Lu5SbTe5 [C2/m]
functional: isotropic Eliashberg theory in r2SCAN
isotropic Eliashberg Tc (r2SCAN): 0.0 K

Ba2Li3N4Ta [C2/c]
functional: r2SCAN
theoretical Eg: 2.83 eV

MgSbScTe [P6_3mc]
functional: Meep, on r2SCAN+rVV10 with the gap of HSE06
extinction ratio of the wire-grid polariser at a wavelength of 365 nm: 42.6 dB
transmission of the wire grid at 365 nm: 59 %

Ba2Lu2O5 [Ima2]
functional: Boltzmann equation in r2SCAN
fractional contribution of intermode tunnelling to κph at T = 300 K from the phonon Boltzmann equation in r2SCAN: 14.14 %
highest-to-lowest directional ratio of lattice thermal conductivity κl at 300 K obtained by solving the BTE with r2SCAN force constants: 1.09
κ_lat along the lowest-conductivity axis (T = 300 K, r²SCAN): 2.43 W m-1 K-1
mean fractional phonon linewidth at T = 300 K from r²SCAN Boltzmann transport calculations: 3.42 %
BTE-calculated mean phonon thermal conductivity κph at 300 K using the r²SCAN functional: 2.54 W m-1 K-1